| formula | case | theory | remark | result |
|---|---|---|---|---|
| clean C54-TiSi2(001) | Si atom (bonded to 3 C and Cl) of intact adsorbed SiMe3Cl, surface coverage 0.64 nm⁻² | r2SCAN+rVV10 | the thin slab distorts; the surface is metastable, as it has a lower form; at best metastable, as a reacted form is lower | d_min(Si–C) 1.85 angstrom; longest Si-C bond distance 1.87 angstrom; d_Si-Cl 2.14 angstrom; height z (z = 0 at the top heavy atom of the adsorbate-free surface) 3.7 angstrom |
| bare TiN(100) | Si atom (in C3H9Si; bonded to 3 C, and to N of the surface) of the adsorbed product of the step SiMe3(NMe2) → SiMe3* + NMe2*, coverage 0.86 per nm² | r2SCAN+rVV10 | the product may have lower forms | d_min(Si–C) 1.88 angstrom; longest Si-C bond distance 1.89 angstrom; Si(adsorbate)-N(surface) bond distance 1.75 angstrom; height z (z = 0 at the top heavy atom of the adsorbate-free surface) 2.0 angstrom |
| (2×2)-O/Ru(0001) (0.25 ML, hcp hollow) | Si atom (bonded to 3 C and Cl) of intact adsorbed SiMe3Cl, surface coverage 0.99 nm⁻² | r2SCAN+rVV10 | at best metastable, as a reacted form is lower | d_min(Si–C) 1.85 angstrom; longest Si-C bond distance 1.86 angstrom; d_Si-Cl 2.15 angstrom; height z (z = 0 at the top heavy atom of the adsorbate-free surface) 2.9 angstrom |
| bare 4H-SiC(11-20) | surface Si atom (bonded to 3 C; 0.3 Å below the surface's top heavy atom; one of 8 alike) | r2SCAN+rVV10 | - | d_min(Si–C) 1.75 angstrom; longest Si-C bond distance 1.84 angstrom |
| bare Rh(111) | Si atom (in C2H6Si; bonded to 2 C, and to 3 Rh of the surface) of reacted SiMe3Cl (split into C2H6Si (on Rh), CH3 (on Rh) and Cl (on Rh)), coverage 1.01 per nm² | r2SCAN+rVV10 | other products may be lower | d_min(Si–C) 1.88 angstrom; longest Si-C bond distance 1.89 angstrom; minimum Si–Rh bond distance to the substrate 2.28 angstrom; d_max(Si–Rh_surf) 2.91 angstrom; height z (z = 0 at the top heavy atom of the adsorbate-free surface) 2.0 angstrom |
| bare Ir(111) | Si atom (bonded to 3 C and Cl) of intact adsorbed SiMe3Cl, coverage 0.98 per nm² | r2SCAN+rVV10 | at best metastable, as a reacted form is lower | d_min(Si–C) 1.85 angstrom; longest Si-C bond distance 1.86 angstrom; d_Si-Cl 2.14 angstrom; height z (z = 0 at the top heavy atom of the adsorbate-free surface) 3.9 angstrom |
| amorphous SiO2 with 4.1 OH groups/nm² | Si atom (in C7H20NSi, which has no bond to the surface; bonded to 3 C and N) of reacted SiMe3(NEt2) (turned into C7H20NSi (with H from the slab, with no bond to the surface)), surface coverage 0.69 nm⁻² | r2SCAN+rVV10 | one small patch, and a learned potential made the glass; the surface is metastable, as it has a lower form; other products may be lower | d_min(Si–C) 1.85 angstrom; longest Si-C bond distance 1.86 angstrom; d_Si-N 1.85 angstrom; height z (z = 0 at the top heavy atom of the adsorbate-free surface) 0.7 angstrom |
| bare Mo(110) | Si atom (in C2H6Si; bonded to 2 C, and to 3 Mo of the surface) of the adsorbed product of the step SiMe3* → SiMe2* + Me* (earlier: SiMe3(NMe2) dissociates at its bond to NMe2), coverage 0.89 per nm² | r2SCAN+rVV10 | the product may have lower forms | d_min(Si–C) 1.89 angstrom; longest Si-C bond distance 1.93 angstrom; minimum Si–Mo bond distance to the substrate 2.51 angstrom; d_max(Si–Mo_surf) 2.68 angstrom; height z (z = 0 at the top heavy atom of the adsorbate-free surface) 2.0 angstrom |
| bare wurtzite ZnO(10-10) | Si atom (in C3H9Si; bonded to 3 C, and to O of the surface) of the adsorbed product of the step SiMe3(NMe2) → SiMe3* + NMe2*, coverage 0.75 per nm² | r2SCAN+rVV10 | the product may have lower forms | d_min(Si–C) 1.87 angstrom; longest Si-C bond distance 1.89 angstrom; Si(adsorbate)-O(surface) bond distance 1.69 angstrom; height z (z = 0 at the top heavy atom of the adsorbate-free surface) 1.8 angstrom |